Calculated properties

HSE06 run on silicon (Si), complex of interstitial O and a single vacancy (Oᵢ–V_Si), charge -1, spin 1/2, about C2v symmetry, nucleus: Si with 3 Si at 2.33 to 2.38 Å, with the most spin, mean of 2 alike (remark: the isotropic part lacks core polarization) finished: principal ²⁹Si hyperfine value (smallest in size) = -373 MHz, principal ²⁹Si hyperfine value (middle in size) = -376 MHz, principal ²⁹Si hyperfine value (largest in size) = -458 MHz
HSE06 run on 4H-silicon carbide [P6₃mc], C vacancy (VC), 4H polytype, charge -1, spin 1/2, on the quasi-cubic site of C, about Cs symmetry, nucleus: Si with 4 C at 1.88 to 1.90 Å, 3.11 Å from the atom with the most spin, mean of 2 alike (remark: the isotropic part lacks core polarization) finished: principal ²⁹Si hyperfine value (smallest in size) = -23.2 MHz, principal ²⁹Si hyperfine value (middle in size) = -24.1 MHz, principal ²⁹Si hyperfine value (largest in size) = -30.9 MHz
HSE06 run on low quartz (silica), complex of a F dopant on an O site and an As dopant on a Si site (FO–AsSi), charge -1, spin 1/2, about C1 symmetry, nucleus: Si with 4 O at 1.60 to 1.63 Å, 3.0 Å from the atom with the most spin (remark: this charge is never the stable one; the isotropic part lacks core polarization) finished: principal ²⁹Si hyperfine value (smallest in size) = -9.69 MHz, principal ²⁹Si hyperfine value (middle in size) = -9.98 MHz, principal ²⁹Si hyperfine value (largest in size) = -12.9 MHz